DFT results

MnFeS2 (#115), evaluated at temperature T = 300 K
functional: r2SCAN+rVV10
phonon thermal conductivity along the a axis: 15 W/mK
phonon thermal conductivity along b: 15 W/mK
c-axis lattice thermal conductivity: 2.5 W/mK

ZnNiF4 (#65), evaluated at temperature T = 300 K
functional: r2SCAN+U
phonon frequency below which 50% of the heat is carried: 96 cm-1
phonon frequency below which 90% of the heat is carried: 216 cm-1